{"compound": "monoclinic hafnia", "space_group": "P21/c, No. 14", "system": "Ta_i defect, charge -2, spin 1/2, about C1 symmetry, nucleus: Hf with 7 O at 2.03 to 2.28 Å, 4.32 Å from the atom with the most spin", "method": "HSE", "remark": "hardly checked against measurements for such a metal; this charge is never the stable one; the orbital term is left out, and may be large; the isotropic part lacks core polarization", "isotropic component of the ¹⁷⁷Hf hyperfine tensor [MHz]": 14.2, "axial part (A∥ − A_iso)/2 of the ¹⁷⁷Hf hyperfine tensor [MHz]": 0.44}